Computed values

LAK on r2SCAN geometries predicts that an O atom (bonded to 3 In and 1 Zn; 3.57 Å from the defect) at interstitial H (charge +1; as a hydroxyl; nearest metals In at 2.6 Å, In at 2.6 Å, In at 2.7 Å, Ga at 2.8 Å and Ga at 2.8 Å) in low-density non-crystalline InGaZnO$_{4}$ (mass density 5.53 g/cm³) (remark: such values missed their lab check; a learned potential made the glass; includes a lasting rearrangement of the glass) has an electric quadrupole coupling constant C_Q of the O-17 nucleus of -2.58 MHz.

HSE06 on r2SCAN geometries gives an O atom (bonded to 1 Ga and 3 Zn; 3.92 Å from the defect) at an O vacancy holding two H (charge +2; as one H on metal and a hydroxyl; the missing O was bonded to 1 Ga and 3 Zn; nearest metals Ga at 1.9 Å, Zn at 1.9 Å, Zn at 2.1 Å, Zn at 2.8 Å and Zn at 3.3 Å) in amorphous gallium zinc oxide with an atomic Ga:Zn ratio of 1:2 (remark: such values missed their lab check; a learned potential made the glass) an electric quadrupole coupling constant C_Q of the O-17 nucleus of 3.18 MHz.